Calculated properties

We ran DFT (r2SCAN) on an In atom (with a share of the trapped electrons; neighbours O at 2.09, 2.13, 2.30 and 2.39 Å; nearest metal Zn at 2.49 Å; 4.04 Å from the defect) at interstitial H (charge -1; as a hydroxyl; nearest metals In at 2.3 Å, In at 2.5 Å, Zn at 2.5 Å, Zn at 2.6 Å and Zn at 2.7 Å) in non-crystalline In–Ga–Zn oxide with [In]:[Ga]:[Zn] = 2:1:3 (remark: not checked against measurements; a learned potential made the glass; metals trap two of the electrons, and in HSE06 such forms are almost never as stable as charge +1; without the cell's charged background, about 0.2 eV higher per unit of positive charge; with the core hole its sign may differ) and found that its initial-state In 1s binding energy relative to the average for indium in the defect-free film is -0.17 eV and its initial-state ΔBE(In 1s) vs. the same atom without the defect is -0.49 eV.
When an O atom (neighbours Zn at 1.98 Å (which has 4 O), Zn at 1.99 Å (4 O), Zn at 2.01 Å (4 O), In at 2.18 Å (3 O); 1.54 Å from the defect) at an O vacancy (charge 0; the missing O was bonded to 1 In, 1 Ga and 2 Zn; nearest metals In at 1.6 Å, Ga at 1.9 Å, Zn at 2.1 Å, Zn at 2.1 Å and Zn at 3.5 Å) in non-crystalline In–Ga–Zn oxide with [In]:[Ga]:[Zn] = 1:3:6 (broadened by 1 eV, energy scale aligned to the experimental peak of ZnO) is calculated with r²SCAN with a full core hole (remark: not checked against measurements; a learned potential made the glass), the O K-edge XANES peak height (absolute cross section, peak 1 of 3) is 1.22 Mb, the O K-edge absorption cross section at the 2nd of 3 peaks is 0.52 Mb and the O K-edge absorption cross section at the 3rd of 3 peaks is 0.44 Mb.
We ran DFT (r2SCAN) on Al3Sc(111) / TaN(0001) (WC type, N-terminated) coincidence interface containing interstitial F (interfacial solute density of one atom per 0.87 nm², 1:4 surface cells in coincidence at 0°, TaN side strained by -1.6% and -1.6%) (remark: not checked against measurements; an idealized interface, with no sites tried inside the TaN; the fracture surfaces are metastable; the conductor would break within itself first) and found that its E_seg^FS, interstitial solute from bulk Al3Sc to the TaN fracture surface (negative = bound) is -3.44 eV.
When the band of the antisymmetric Hf-O stretch of OH bonded to two Hf (mixed with the bend of OH bonded to two Hf; symmetric Hf-O stretch of OH bonded to two Hf; 3 modes per cell) at the reacting site before the step O-H* + MoO2Cl2 → O-MoO2Cl* + HCl on OH-terminated monoclinic HfO2(001) (7.6 bridging OH nm⁻²) (supercell cross-section 1.1 nm²) is calculated with r²SCAN+rVV10, the average length of the stretching bonds is 2.151 Å and the k∥ (Cartesian, interatomic, along the bond) is 5.0 eV/Å².
We ran PBE0-D4//rev-vdW-DF2 on solid Al2(C17H32N3)2(OMe)2(Me)2 (C17H32N3 has SMILES CCN(CC)C(=NC1CCCCC1)[N-]C1CCCCC1) (molecular crystal, space group C2/c, Z = 2 in the primitive cell) (remark: the same calculation in rev-vdW-DF2 missed its lab check on differences between like compounds; melting and decomposition are ignored; this method overstates metal-organics' vapor pressures, on average over tenfold) and found that its log10 of the vapor pressure in Pa at 25 °C is -7.0, its log10 of the vapor pressure in Pa at 200 °C is 3.2, its log10 of the vapor pressure in Pa at 250 °C is 4.9, its log10 of the vapor pressure in Pa at 300 °C is 6.3 and its temperature giving 1 Torr saturation vapor pressure over the solid is 445 K.
When Ti at an interstitial site (Ti(i)) in zinc-blende GaAs (overall spin moment 2 μB when the defect charge is +2, 3 μB when it is +1) is calculated with DFT (r2SCAN) (remark: from an extrapolated curve; such barriers missed their lab check, and real ones can be far lower), the height of the crossing point above the initial-state minimum in the configuration coordinate diagram, hole capture at q = +1 is 0.10 eV.
We ran optB88-vdW//rev-vdW-DF2 on Pt(CH3)2Cp adsorbed on Pt(111) (remark: the same calculation in rev-vdW-DF2 missed its lab check; an adsorbate's ring lies on the surface, and has nearly left its metal) and found that its formation energy relative to Pt(s), CH4(g) and H2(g) is 5.70 eV.
We ran rev-vdW-DF2 on the band of the skeletal bend at Ti bonded to three N and three Ru (one mode per cell) at the reacting site after the step Ti(NMe2)4 → Ti(NMe2)3* + NMe2* on bare Ru(0001) (1.0 nm² cell) (remark: not checked against measurements; the product may have lower forms) and found that its absolute IR intensity A per cell (E-field perpendicular to the surface) is 0.4 km/mol.
When the reaction SiH2Cl2* → SiH2Cl* + Cl* on Si-terminated CoSi2(111) precovered with 9.0 Cl per nm² (cell cross-section 1.12 nm^2) is calculated with harmonic transition-state theory on r²SCAN+rVV10//rev-vdW-DF2 (remark: the same calculation in rev-vdW-DF2 missed its lab check on clean surfaces' barriers; the surface itself rearranges; the layer rearranges into a higher form than its reference, and a lower one may exist; the barrier may be too high, as the path starts above the reactants' lowest state; may include a further rebuilding of the surface), the log10 of the reverse rate constant in s⁻¹ at 300 °C, per site at unit coverages is -2.7.
We ran a mean-field microkinetic model on rev-vdW-DF2 (worse than guessing on published processes) on the thermal ALD process for Ti5Si3 with Ti(C6H6)2 as the first precursor and SiH4 as the second reactant on Si- and Ti-co-terminated Ti5Si3(0001) (doses: 10 Pa for 2 s then 100 Pa for 10 s, with 5 s purges) (remark: this model missed its lab check; growth from the precursor alone may be false; the model has no sink for the precursor's carbon, so any that stays limits growth; no growth of Ti5Si3; that may be false, as this functional puts deposition too far uphill; not yet steady; the lack of growth may be false, as a ligand can't leave in the model) and found that its net per-cycle Si growth at 200 °C is 0.057 atoms/nm² and its net per-cycle Ti growth at 200 °C is 0.028 atoms/nm².
When a substrate-free ZrO2 film with a thickness of 6 cation layers, cut parallel to the (001) plane of the polar Pca21 crystal (P ∥ c, 1×2 lateral cell, 2 OH⁻ on the positive end and 2 H⁺ on the negative end, 1 Zr replaced by Hf per 53 Å² cell, dopants in the central layers) is calculated with r²SCAN on r²SCAN+rVV10 geometries (remark: not checked against measurements; sensitive to the arrangement of H; its sign can depend on which middle layer the dopants took), the change in vacuum-level offset upon doping (positive-polarization face minus negative-polarization face) is 0.02 eV.
When polar o-HfO2 with 6.25% of the cations replaced by La, placed by filling adjacent cation planes normal to its b axis in turn, and 1.56% of the O sites vacant for compensation (Hf30La2O63 cell at its equilibrium lattice parameters) is calculated with hybrid DFT (HSE06) (remark: not checked against measurements), the cell parameter a is 5.281 Å, the b-axis lattice parameter is 5.064 Å and the c-axis lattice parameter is 5.104 Å.
We ran RPBE//rev-vdW-DF2 on the reaction Mo(CH3)Cl4* + H* → MoCl4* + CH4* on Mo(111) (remark: this method puts whole depositions too far uphill) and found that its ΔE of reaction with adsorbates at infinite separation is 0.09 eV.
We ran r²SCAN ΔSCF on r²SCAN+rVV10 geometries on a Cl atom (bonded to 3 Cu of the surface; one of 3 alike) of reacted BiCl3 (split into Bi (on Cu) and 3 × Cl (on Cu)) on pristine Cu(111) (θ = 1.14 nm⁻²) (remark: not checked against measurements; other products may be lower) and found that its Cl 2p3/2 BE shift (after adding the work function of the surface without adsorbates, reference: Cl attached to Bi in BiCl3 vapor) is -2.21 eV, its Cl 2p3/2 BE shift, initial-state part (adsorbate-free surface WF added, reference: Cl bonded to Bi in gas-phase BiCl3) is 0.43 eV and its electronic relaxation part of the work-function-corrected chlorine 2p3/2 XPS shift vs. Cl attached to Bi in BiCl3 vapour (Φ of the adsorbate-free surface added) is -2.64 eV.
We ran ωB97M-V/SMD//B3LYP-D4 on the aqueous oxidation of the Al-N bond of AlCl2(H2O)-NH2 (a cluster model of AlN) by H2O2 (3 further explicit waters, etchant at 1 mol/L, multistep oxidation) (remark: this method missed its lab check; probably too high, as this functional overestimates saddles with a long O-O bond; includes the metal's uptake of water; the metal may hold too few waters) and found that its electronic energy of the second transition state relative to the separated reactants (N-O forms, Al-N breaks, O-O breaks and 2 H transfers) is 103.9 kJ/mol.
When a free-standing (010) slab, 1.58 nm thick, of Si2 Ti1 (Cmcm) (11-atomic-layer slab, both surfaces Si-terminated, unrelaxed spacing of 1.99 Å to the subsurface Ti layer, T = 300 K, transport along [100]) is calculated with RPBE on rescaled r²SCAN geometries (remark: not checked against measurements), the ballistic electrical conductance per unit width with a rigid -0.2 eV shift of the Fermi level is 13.2 G₀/nm, the ballistic electrical conductance per unit width with a rigid -0.1 eV shift of the Fermi level is 11.9 G₀/nm, the ballistic electrical conductance per unit width with a rigid +0.1 eV shift of the Fermi level is 9.74 G₀/nm and the ballistic electrical conductance per unit width with a rigid +0.2 eV shift of the Fermi level is 9.69 G₀/nm.
When an ordered monolayer of the thiol C12H26S (R-SH → RS* + ½ H2, R = dodecyl) on clean (001) surface of tetragonal, β-Mo2N-structured W2N (2-molecule cell, 3.64 molecules/nm²) is calculated with BEEF-vdW on rev-vdW-DF2 geometries (remark: this kind of calculation missed its lab check; such changes were mostly too negative), the coating-induced work function change is -0.78 eV.
We ran DD-r²SCAN on Ga on Si's site next to a vacancy of C in 4H-SiC (P63mc) (in its lowest form at each charge) (remark: not checked against measurements) and found that its P_min (q = -1, EF at VBM), lowest principal value of the elastic dipole tensor Pij (P > 0 for expansion) is -7.4 eV, its intermediate principal value of the elastic dipole tensor (positive = expansive) for charge state -1, Fermi level at the VBM is -3.2 eV and its P_max(q = -1, EF = E_VBM), largest eigenvalue of the elastic dipole tensor (positive = expansion) is 17.4 eV.
When an O atom (bonded to 1 In and 3 Ga; to 1 In and 2 Ga without the defect; 2.46 Å from the defect) at interstitial H (charge -1; as H on metal; nearest metals Ga at 1.9 Å, In at 1.9 Å, Ga at 3.0 Å, Ga at 3.2 Å and Ga at 3.5 Å) in amorphous indium-gallium oxide (1:5 In:Ga) is calculated with DFT (r2SCAN) (remark: such values missed their lab check; a learned potential made the glass; usually not the lowest form at this charge), the C_Q (e²qQ/h) of ¹⁷O is 4.56 MHz and the EFG asymmetry parameter η is 0.43.
When monoclinic (P21/c) Hf0.5Zr0.5O2 with La on 3.12% of cation sites and F on 1.56% of anion sites (stress-free, Zr16Hf15LaO63F SQS supercell, one configuration) is calculated with r²SCAN+rVV10 (remark: not checked against measurements), the energy relative to the polar o-phase (Pca2_1) is -31.0 meV per formula unit.
We ran optB88-vdW//rev-vdW-DF2 on SiH3SiHSiH3* on Si-terminated tetragonal WSi2(112) with O* preadsorbed at 12.9 nm⁻² (cell cross-section 1.24 nm^2) (remark: the same calculation in rev-vdW-DF2 missed its lab check on clean surfaces; the surface itself rearranges; may include a further rebuilding of the surface) and found that its ΔE_form (ref. SiH4(g) and H2(g)) is -0.62 eV and its change in E_ads with respect to the pristine surface (positive = less strongly bound) is 0.54 eV.
We ran RPBE//r²SCAN+rVV10 on the removal of one surface atom as AlF3(g) on hydroxylated α-Al2O3(1-102), with 4.1 terminal OH and 4.1 bridging OH per nm², after adsorbing 3.3 HF per nm² (1.22 nm² cell) (remark: not checked against measurements; an upper bound; the starting surface has a lower form) and found that its lowest removal energy found among the sites, with any ligands supplied by the surface is 4.63 eV.
When the band of the O-H stretch of hydrogen-bonded OH bonded to Si (one mode per cell) at the reacting site before the step O-MoCl4* + H2O → O-MoCl3(OH)* + HCl (earlier: MoCl5 binds at O-H and loses Cl as HCl) on α-cristobalite SiO2(101) slab bearing 4.9 single silanols (≡Si-OH) per square nanometer of surface (supercell cross-section 1.6 nm²) is calculated with rev-vdW-DF2 (remark: not checked against measurements), the absolute IR intensity A per cell (E-field perpendicular to the surface) is 130 km/mol.
We ran rev-vdW-DF2 on an ordered monolayer of the sulfonic acid C6H6O3S (R-SO3H → RSO3* + ½ H2, R = phenyl) on pristine Co(0001) (1-molecule cell, 3.17 molecules/nm²) (remark: not checked against measurements) and found that its ΔE_rxn per molecule (vs uncoated surface + gas, negative if favourable) is -1.58 eV, its reaction energy per unit area relative to the uncoated surface and gas-phase molecules (negative = favorable) is -5.0 eV/nm² and its WF of the uncoated surface is 5.23 eV.
We ran DFT (r2SCAN) on one chlorine atom introduced into the amorphous Ir45Ta55 structure (averaged over cells) (remark: not checked against measurements; the glass itself settled at a site, which makes this unsure; a most stable site has a host atom moved to another place, and a lower one may have been missed; an unconverged hop may be higher; a site's energy may be too low, if the glass itself settled; a learned potential made the glass) and found that its zero-point vibrational correction to Ea for diffusion is 0.00 eV.
When an H atom (of a hydroxyl; nearest O at 0.989 and 1.76 Å; its O has Ga at 1.92 Å (which has 4 O), In at 2.15 Å (6 O)) at an O vacancy holding two H (charge +2; as one H on metal and a hydroxyl; the missing O was bonded to 1 In, 1 Ga and 1 Zn; nearest metals Ga at 1.7 Å, In at 2.3 Å, Zn at 2.4 Å, In at 3.3 Å and Zn at 3.4 Å) in amorphous In-Ga-Zn oxide (In:Ga:Zn = 2:1:2) is calculated with LAK on r²SCAN geometries (remark: such values missed their lab check, which had only other elements; a learned potential made the glass), the C_Q(²H) is 0.219 MHz and the EFG asymmetry parameter η is 0.09.
We ran HSE06 on r²SCAN+rVV10 geometries on an SnS-type monolayer of SnSiSSe (Si and Se above, Sn and S below) (relaxed from a polar start) (remark: not checked against measurements; another form is lower than the polar one) and found that its in-plane polarization P_2D is 497 pC/m, its electrostatic potential difference (top vacuum minus bottom vacuum) is -1.006 V and its Z_eff per metal atom over its polar displacement is 4.3 e.
When a N–Al defect pair (N(O)–Al(Y)) in cubic Y2O3 (Ia-3) (charge +2, spin 1/2, on the Y site with 6 O at a mean 2.28 Å, about C1 symmetry, nucleus: Y with 6 O at 2.19 to 2.54 Å, 3.47 Å from the atom with the most spin) is calculated with DD-PBE0 on HSE06 geometries (remark: the isotropic part lacks core polarization), the ⁸⁹Y isotropic hyperfine coupling constant is -4.51 MHz and the anisotropic ⁸⁹Y hyperfine parameter b (A∥ = a + 2b) is -0.73 MHz.
We ran binary-encounter-Bethe (BEB) theory on G0W0 levels//ωB97X-D3(BJ) on gaseous PH2(NEt2) (name: (diethylamino)phosphine) (remark: this method missed its lab check) and found that its maximum total EI cross section is 18.8 Å².
We ran LAK on r²SCAN geometries on an O atom (bonded to 1 Ga and 3 Zn at 1.88 to 2.13 Å) in amorphous gallium-zinc oxide (1:2 Ga:Zn) (defect-free quenched configuration #7) (remark: such values missed their lab check; a learned potential made the glass) and found that its C_Q (e²qQ/h) of ¹⁷O is 3.25 MHz.
We ran rev-vdW-DF2 on the splitting of surface-bound Ni(CH2CHCH2)2 into adsorbed Ni(CH2CHCH2)(CH2CCH2) and one hydrogen adatom on the silicon-terminated (111) face of NiSi2 precovered with 7.8 chlorine atoms per square nanometer (cell cross-section 1.15 nm^2) (remark: the surface itself rearranges; the layer rearranges into a higher form than its reference, and a lower one may exist) and found that its carbon-hydrogen distance in the activated complex (bond being broken) is 1.77 Å, its magnitude of the imaginary vibrational wavenumber at the saddle point, slab kept rigid is 654 1/cm, its q_Bader(ads) at the TS is -0.26 e and its E_ZPE(TS) − E_ZPE(IS) is -0.19 eV.
When gaseous Ru(EtCp)(CO) (name: carbonyl(ethylcyclopentadienyl)ruthenium) is calculated with G0W0@ωB97X-D3(BJ)//ωB97X-D3(BJ) (remark: not checked against measurements), the negative of the energy of occupied level 19 relative to vacuum, counted from the highest, degenerate levels grouped is 17.9 eV, the negative of the energy of occupied level 20 relative to vacuum, counted from the highest, degenerate levels grouped is 18.0 eV, the negative of the energy of occupied level 21 relative to vacuum, counted from the highest, degenerate levels grouped is 18.2 eV, the negative of the energy of occupied level 22 relative to vacuum, counted from the highest, degenerate levels grouped is 20.5 eV, the negative of the energy of occupied level 23 relative to vacuum, counted from the highest, degenerate levels grouped is 22.5 eV and the negative of the energy of occupied level 24 relative to vacuum, counted from the highest, degenerate levels grouped is 24.7 eV.